First-principles data

Formula	Space group	Theory	Magnetic moment [μ_B/atom]
ZnCuBa3Sb3	#174	DFT-r2SCAN	0.00